DFT results

| Compound | Symmetry | Case | Theory | Remark | Result |
|---|---|---|---|---|---|
| Si2N2O | Cmc21 | vacancy of O, in its lowest form at each charge | hybrid DFT (HSE06) | not checked against measurements | relaxation volume (charge state -1, electron reservoir at the VBM) -5.7 Å³; relaxation volume for q = -1, E_F at the CBM -15.0 Å³ |
| monoclinic hafnium oxide | - | interstitial nitrogen atom (Nᵢ), in its lowest form at each charge | hybrid DFT (HSE06) | not checked against measurements | relaxation volume (charge state +1, electron reservoir at the VBM) 2.4 Å³; relaxation volume for q = +1, E_F at the CBM 2.5 Å³; dE_f/dε_∥ ((001) biaxial strain, tension positive, charge state +1, E_F = E_VBM) -88 meV/%; formation energy strain slope, uniaxial tension ∥ [100], q = +1, E_F − E_VBM = 0 6 meV/% |
| silver | Fm3̄m | substitutional Sc on the Ag site at the (111) intrinsic stacking fault | r2SCAN (VASP) | - | relaxation volume far from the fault 3.8 Å³ |
| 4H-silicon carbide | - | interstitial oxygen atom (Oᵢ), in its lowest form at each charge | hybrid DFT (HSE06) | not checked against measurements | relaxation volume (charge state -2, electron reservoir at the VBM) 10.1 Å³; relaxation volume for q = -2, E_F at the CBM 9.4 Å³; dE_f/dε_∥ ((001) biaxial strain, tension positive, charge state -2, E_F = E_VBM) -177 meV/%; formation energy strain slope, uniaxial tension ∥ [100], q = -2, E_F − E_VBM = 0 -70 meV/% |